DFT (r2SCAN) run on (1 0 0)-oriented EuIr2Si2 surface (I4/mmm), 4.1 Å film finished: electronic DOS in a window of about ±0.2 eV centered on the Fermi energy = 0.905 states/eV per atom, electron spin polarization in an energy window around EF = 45.99 %, maximum atom-resolved spin moment = 6.489 Bohr magnetons
PET-OMAD-S (machine-learned potential) run on CdZn6Te7 (R3m), neutral Zn vacancy (site 1 of 6), 42-atom cell, from the pure elements finished: E_form = 2.0 eV